Computed values

Calculations on La2CuScS5 (Cmc2_1, no. 36) with r²SCAN yield an electrons per atom (filled shells, S 3p) of 4.7 and a band centre from the valence band top (filled shells, S 3p) of -3.29 eV.
Calculations on La2PtGe3 (Fmmm, no. 69) with r²SCAN yield a mean Bader basin volume (La) of 22.6 Å³, a mean Bader basin volume (Pt) of 26.9 Å³ and a mean Bader basin volume (Ge) of 22.5 Å³.
With r²SCAN, we obtain for Pb2ScUS6 (P2_1/c, no. 14) an electrons per atom (filled shells, Pb 6s) of 2.0, a band centre from the valence band top (filled shells, Pb 6s) of -6.56 eV, an electrons per atom (filled shells, Pb 6p) of 1.4, an electrons per atom (filled shells, Sc 3d) of 1.6, an electrons per atom (filled shells, U 6d) of 2.6 and an electrons per atom (filled shells, U 5f) of 2.8.
Calculations on LaY2S4 (Cmcm, no. 63) with r²SCAN yield an interband ε2 (3 eV) of 0.33 and an interband ε2 (5 eV) of 7.2.
Calculations on Y2MgRu2 (Immm, no. 71) with r²SCAN yield an elastic constant (C44) of 28.2 GPa, an elastic constant (C55) of 49.4 GPa and an elastic constant (C66) of 29.0 GPa.
With r²SCAN, we obtain for ErPd2Ge (Pnma, no. 62) a permittivity at 633 nm (ε1) of 3.7 and a permittivity at 633 nm (ε2) of 24.
With r²SCAN, we obtain for K2BaPu3O12 (P-1, no. 2) a magnetisation of 0.074 T.
With r²SCAN, we obtain for U2Rh2Sn (P4/mbm, no. 127) a volume of 21.1 Å³ per atom.
Calculations on SrPt2Zn2 (P4/nmm, no. 129) with r²SCAN yield a unscreened plasma energy of free electrons of 4.07 eV, a least unscreened plasma energy over polarisations of 3.03 eV, a lowest plasmon of 10.95 eV, a plasmonic quality −ε1/ε2 at 633 nm of 0.42, a sunlight absorbed by an opaque piece of 38 % and a daylight through a 10 nm film of 28 %.
With r²SCAN, we obtain for Lu5Co4Ge10 (P4/mbm, no. 127) an electrons per atom (filled shells, Lu 5d) of 2.3, a band centre from the Fermi level (filled shells, Lu 5d) of -3.27 eV, an electrons per atom (filled shells, Lu 4f) of 14, a band centre from the Fermi level (filled shells, Lu 4f) of -4.94 eV, an electrons per atom (filled shells, Co 3d) of 8.0 and a band centre from the Fermi level (filled shells, Co 3d) of -1.81 eV.
Calculations on Sr4Pd3In (Pmm2, no. 25) with r²SCAN yield a bulk modulus of 37 GPa.
With r²SCAN, we obtain for La6Cu5Ga (Cmmm, no. 65) a states at the Fermi level of 0.71 per eV per atom.
With HSE06, we obtain for Ra2SrS3 (P-3m1, no. 164) a theoretical least direct gap of 3.42 eV, a theoretical band gap with spin-orbit coupling of 3.19 eV and a theoretical least direct gap with spin-orbit coupling of 3.27 eV.
Calculations on Ta2FeB2 (P4/mbm) with r²SCAN yield a states at the Fermi level of 0.33 per eV per atom.
Calculations on Cs2BaCd2S4 (C2/m, no. 12) with r2SCAN+rVV10 yield an electron density of states mass of 0.32 m_e, an effective density of conduction states at 300 K of 4.6e+18 per cm³, a distance to the next conduction band of 0.81 eV, a hole mass of 1.9 m_e, a hole density of states mass of 5.5 m_e and an effective density of valence states at 300 K of 3.2e+20 per cm³.
With r2SCAN+U+rVV10, we obtain for NaYCoCl6 (P-31c, no. 163) a distance to the next valence band of its spin of 0.00 eV.
Calculations on BaSrGe3 (Cmmm, no. 65) with r²SCAN yield an energy of formation of -0.58 eV per atom.
Calculations on Sr4CdTl3 (I4/mmm, no. 139) with r²SCAN yield a mean Bader basin volume (Sr) of 22.1 Å³, a mean Bader basin volume (Cd) of 41.3 Å³ and a mean Bader basin volume (Tl) of 45.8 Å³.
Calculations on LiBa2Ag3Sb4 (P-4m2, no. 115) with r2SCAN+rVV10 yield an electrons per atom (filled shells, Ba 5p) of 6.0, a band centre from the Fermi level (filled shells, Ba 5p) of -13.61 eV, an electrons per atom (filled shells, Ag 4d) of 9.8, a band centre from the Fermi level (filled shells, Ag 4d) of -4.86 eV, an electrons per atom (filled shells, Sb 5s) of 1.8 and a band centre from the Fermi level (filled shells, Sb 5s) of -9.07 eV.
Calculations on Rb2Y2USe6 (C2/m, no. 12) with r2SCAN+rVV10 yield a distance to the next valence band of its spin of 0.02 eV.
Calculations on RbBCl3 (Pnnm) with r2SCAN+rVV10 yield an electron density of states mass of 2.4 m_e, an effective density of conduction states at 300 K of 9.5e+19 per cm³, a distance to the next conduction band of 0.00 eV, a hole mass of 4.3 m_e, a hole density of states mass of 7.4 m_e and an effective density of valence states at 300 K of 5e+20 per cm³.
With r2SCAN+U, we obtain for Na4Ni3Sb2O10 (C2/m, no. 12) a volume of 11.4 Å³ per atom.
With r2SCAN+rVV10, we obtain for LiPdPaTe3 (P21/m) an elastic constant (C11) of 45.8 GPa, an elastic constant (C12) of 23.4 GPa, an elastic constant (C13) of 23.1 GPa, an elastic constant (C22) of 106 GPa, an elastic constant (C23) of 26.6 GPa and an elastic constant (C33) of 43.8 GPa.
With r²SCAN, we obtain for CaSn4 (Imma, no. 74) a reflectance (450 nm) of 75 %, a reflectance (550 nm) of 76 %, a reflectance (633 nm) of 77 % and a reflectance (650 nm) of 76 %.